Computed values

With HSE12s, we obtain for Nb$_{6}$Ga$_{2}$C (space group P4/mmm, #123) a cell volume per atom of 16 Å^3/atom.